Simulation summary

1. CSi$_7$ (Pmm2): DFT (PBEsol) ρ$_{calc}$ 2.531 g/cc, ⟨d$_{NN}$⟩ 2.129 Å, lattice parameter a 3.621 Å, length of lattice vector b 7.343 Å, lattice parameter c 5.148 Å, C-site bond length averaged over the 4 nearest neighbours 1.990 Å
2. Mn$_2$ZnGaGe$_2$ (manganese zinc gallium germanide) (Cmcm): MACE-MPA-0 (machine-learned potential) S-wave velocity of the polycrystalline material 2.475 km s⁻¹, Debye temperature derived from elastic moduli 333.1 K
3. Hf$_4$CN$_2$ (I4/mmm): DFT (PBEsol) mean atomic volume 13.3 A^3/atom
4. FrAu$_3$S$_2$ (francium gold sulfide) (P-3m1): DFT (PBEsol) effective mass of electrons 0.33 m_0